DFT results

When Mn2CoAs3 (P63/mmc) is calculated with r2SCAN, the formation energy per atom is -0.37 eV atom⁻¹. We ran r2SCAN on Ba<sub>4</sub>Ir<sub>3</sub>O<sub>12</sub> (barium iridium oxide) (R-3m) and found that its formation energy per atom is -1.85 eV atom⁻¹. We ran r2SCAN on FeB<sub>3</sub> (iron boride) (P6<sub>3</sub>/mmc) and found that its formation energy per atom is -0.08 eV atom⁻¹. We ran HSE06 on AgCuScInO<sub>4</sub> (P3m1) (non-spin-polarized) and found that its formation energy per atom is -1.80 eV atom⁻¹.